Calculated properties

According to PBEsol, the (001) surface of face-centered cubic Ag (12.2 Å thick) has a mean distance to the nearest neighbour of 2.846 Å, a distance between the film's outermost nuclei of 10.06 Å and a shortest distance between two atoms of 2.837 Å.